| formula | space group | method | Poisson's ratio (Hill average) | longitudinal speed of sound in a polycrystal [km/s] | transverse speed of sound in a polycrystal [km/s] | elastic Debye temperature [K] |
|---|---|---|---|---|---|---|
| ScInO3 | Pm-3m | revPBE | 0.345 | 5.852 | 2.846 | 398.2 |